Computed values

Calculations on a gallium-on-tin substitution (Ga_Sn) in tetragonal rutile tin(IV) oxide (charge state -1, free-carrier scattering neglected, defect concentration 1 × 10²⁰ cm⁻³, directionally averaged) with HSE06 (partly with r²SCAN force constants) + T-matrix and Boltzmann transport (remark: the same calculation in r2SCAN missed its lab check on dopants that give free carriers; the defect's scattering is probably a little low) yield a lattice thermal conductivity at room temperature with a boundary scattering length of 20 nm of 11.7 W/(m K), a lattice thermal conductivity at room temperature with a boundary scattering length of 100 nm of 22.2 W/(m K) and a lattice thermal conductivity at room temperature with a boundary scattering length of 1000 nm of 34.9 W/(m K).

Calculations on a freestanding anatase-phase (I41/amd) TiO2 nanosheet with (112) faces and 6 cation layers (-2% in-plane biaxial strain, unpassivated) with one-shot HSE06 on r²SCAN+rVV10 orbitals and geometries (remark: not checked against measurements; one-shot gaps come out too wide in this compound; the k-mesh can miss a band edge) yield an electron affinity E_vac − E_C (avg. of both sides) of 4.65 eV and a theoretical E_g (counting any surface states) of 4.2 eV.

Calculations on interstitial O in amorphous Ga2O3 (at a site where it rests at charge 0 as a peroxide ion, with O bonded to Ga at 1.88 Å, Ga at 2.08 Å, and O bonded to Ga at 1.88 Å, Ga at 2.01 Å, Fermi level at the conduction band minimum, against ½O2) with DD-PBE0 (remark: a learned potential made the glass; not checked against measurements, and a related check on crystals missed; a single hole may be bound too weakly; one site in one model; a lower form of another sort isn't counted) yield a formation energy in charge state -1 of -0.90 eV.

With r²SCAN+rVV10, we obtain for a surface Si atom (bonded to 3 Si, and to Br of the adsorbate; 1.9 Å below the adsorbate-free surface's top heavy atom) beside reacted HfBr4 (split into Br3ClHf (with Cl from the slab, with no bond to the surface) and Br (on Si)) on Si(100)-(2×1), with one Cl on each dimer atom (coverage 0.85 per nm²) (remark: other products may be lower) a smallest bond length d(Si–Si) of 2.36 Å, a maximum Si–Si bond length of 2.42 Å and a r(Si_surf–Br_ads) of 2.22 Å.

With rev-vdW-DF2//r²SCAN+rVV10, we obtain for the reaction HfCp(NMe2)3 → C11H22HfN3* + H* (by C-H scission; HfCp(NMe2)3 = (cyclopentadienyl)tris(dimethylamido)hafnium) at a full inhibitor layer of aniline (bound by aniline → C6H6N* + ½ H2; 5.4 per nm²), less one molecule per cell, on bare copper(111) (in-plane cell area 1.48 nm²) (remark: not checked against measurements; a product has no bond to the surface, and might desorb) a final-state energy with products adsorbed, relative to reactants at infinite separation of 0.31 eV.

With r²SCAN with HSE06 band edges, we obtain for interstitial Mg in cubic Sc2O3 [Ia-3] (remark: a lower state may be missing; the carriers may be the host's own) a ZPL (h⁺ capture at q = +1) of 4.64 eV, a relaxation energy for hole capture in charge state +1 of 1.03 eV, an average phonon energy ⟨ħω⟩ for hole trapping at a defect of charge +1 of 62 meV, a lower bound on the electron–phonon coupling strength (Huang–Rhys S) for hole capture at defect charge +1 of 16.6, a classical barrier for nonradiative hole capture in charge state +1 of 3.16 eV and an emission FWHM at room temperature for hole capture in charge state +1 of 0.65 eV.

With PBEsol on r²SCAN geometries, we obtain for Ta on Al's site in CuAl2 [I4/mcm] (rich limits set by the pure elements or spontaneous vacancies, ignoring other compounds) (remark: not checked against measurements) a dissolution energy of Ta from bulk Ta (Cu-rich) of 0.28 eV and a dissolution energy of Ta from bulk Ta (Al-rich) of 0.54 eV.

With DFT-HSE06, we obtain for a vacancy of N next to interstitial H in wurtzite GaN [P63mc] (net spin 0 μB at charge +2 and 1 μB at charge +1) (remark: one charge is never the lowest (negative U); one vibration describes it poorly; from an extrapolated curve; such values missed their lab check) a Huang–Rhys factor for lattice relaxation after the charge-state change +2 → +1, evaluated in charge state +1 of 23.